Simulation summary

PBEsol+DMFT run on tetragonal Nb₂W (I4/mmm) finished: long-time d-shell moment in the paramagnet (maximum over sites) = 0.000 μ_B, largest instantaneous d-shell magnetic moment = 1.723 μ_B, quasiparticle mass renormalisation = 1.065
PBEsol+DMFT run on NbW (Fd-3m) finished: long-time d-shell moment in the paramagnet (maximum over sites) = 0.051 μ_B, largest instantaneous d-shell magnetic moment = 1.712 μ_B, quasiparticle mass renormalisation = 1.051